Simulation summary

We ran r2SCAN+U on cobalt rhodium oxide (Co5RhO8) (space group #166) and found that its formation energy is -1.26 eV per atom. When the La-Co-In-Ga compound La6CoIn2Ga (space group #148) is calculated with DFT-r2SCAN, the formation energy is -0.38 eV per atom. When Ba2 La4 N2 Sb3 (space group #139) is calculated with r2SCAN+rVV10, the formation energy is -1.42 eV per atom. When Sr2Cu2CmRuO9 (space group #156) is calculated with DFT-r2SCAN, the formation energy is -1.93 eV per atom.